Computed values

Within r2SCAN+rVV10, the etch step (*Ge)2(*SiH)Ge• + C2F6(g) → (*Ge)2(*SiH)GeF + CF3(CF2)(g) (the dangling bond taking F from C2F6) on Si0.5Ge0.5(100)-(2×1), with one H on each dimer atom (1.22 nm² cell) (remark: one random arrangement of the alloy) is found to have a Ge-F distance at the transition state (a bond that the reaction forms) of 2.09 Å, a fluorine–carbon separation in the transition state for the bond that breaks of 1.75 Å and a lower bound on the imaginary frequency of the transition state of 607 cm^-1.